DFT results

According to HSE06 hybrid DFT, Na2PtF4 (space group P4/mmm) has a magnetic moment per atom of 0.00 μB/atom.

At the r²SCAN+rVV10 level, Tl2Cd3Te4 (space group C2/c) shows a magnetic moment per atom of 0.00 μB/atom.

At the r2SCAN meta-GGA level, ScBeCF (space group P-3m1) shows a magnetic moment per atom of 0.00 μB/atom.

At the r2SCAN meta-GGA level, ScRh2Sb (space group Fm-3m) shows a magnetic moment per atom of 0.00 μB/atom.

At the r²SCAN+U level, Rb2Ni2F7 (space group P4/mmm) shows a magnetic moment per atom of 0.27 μB/atom.

According to DFT (PBE), ScNbN2 (space group P6_3/mmc) has a magnetic moment per atom of 0.00 μB/atom.

At the r2SCAN meta-GGA level, ScW3Re2B4 (space group Pmmm) shows a magnetic moment per atom of 0.00 μB/atom.

According to r²SCAN+rVV10, CsYZn3Se5 (space group R3m) has a magnetic moment per atom of 0.00 μB/atom.